compound, symmetry, case, functional, result
hcp Ba, P63/mmc, "(0001) surface, 14.2 Å film", WC, DOS near EF (about ±0.2 eV) 1.873 states/eV per atom
Cu1 Rh4 Zr5 (110) surface, P4/mmm, 4.6 Å film, r2SCAN+SOC, DOS near EF (about ±0.2 eV) 0.797 states/eV per atom
Ca4 La1, R3̄m, -, vdW-DF-C09, DOS near EF (about ±0.2 eV) 1.425 states/eV per atom
Cu2 Sn1 Zr1 (101̄0) surface, P6₃/mmc, 11.1 Å film, r2SCAN+SOC, DOS near EF (about ±0.2 eV) 0.349 states/eV per atom
C1 N4 V1 Zr4, I4mm, -, GGA-PBEsol, DOS near EF (about ±0.2 eV) 0.524 states/eV per atom; spin polarisation in the vicinity of the Fermi level 13.65 %; Hill-averaged shear modulus GH 158.8 GPa; polycrystalline Young's modulus (Hill) 393.8 GPa; second-order elastic constant C11 448.6 GPa; second-order elastic constant C12 196.4 GPa
Ir1 La4 Ru1 (100) surface, Cmmm, 18.8 Å film, r2SCAN+SOC, DOS near EF (about ±0.2 eV) 0.661 states/eV per atom
As1 Sc4 Se4 (110) surface, I4/m, 6.0 Å film, GAM, DOS near EF (about ±0.2 eV) 0.716 states/eV per atom
Au1 In1 Zr1 (101̄0) surface, P6̄2m, 6.2 Å film, DFT-LDA, DOS near EF (about ±0.2 eV) 1.048 states/eV per atom
Bi1 Ga2 Sn2, P4/mbm, -, r²SCAN, DOS near EF (about ±0.2 eV) 0.442 states/eV per atom
Ga2 Ni4 Sr1 Y2 (010) surface, C2/m, 8.1 Å film, HSE, DOS near EF (about ±0.2 eV) 0.585 states/eV per atom
Ta2MoMn, P4/mmm, "(110) surface, 6.6 Å film", r²SCAN, DOS near EF (about ±0.2 eV) 0.816 states/eV per atom; maximum site-projected spin moment 3.376 μB
Au1 Sc4 Se3 (010) surface, P2/c, 7.7 Å film, r²SCAN, DOS near EF (about ±0.2 eV) 0.994 states/eV per atom